Calculated properties

Q: What does DD-PBE0 on HSE06 geometries give for B on C's site next to S on C's site in 4H-SiC in P63mc (4H polytype, charge 0, spin 1/2, on the hexagonal site of C and the quasi-cubic site of C, about C1 symmetry, nucleus: Si with 3 C at 1.84 Å and 1 S at 2.28 Å, with the most spin) (remark: probably depends on the cell's size; the isotropic part lacks core polarization)?
A: The ²⁹Si a_iso is -40.3 MHz and the anisotropic part b of the silicon-29 hyperfine interaction (where A∥ = a + 2b) is -25.8 MHz.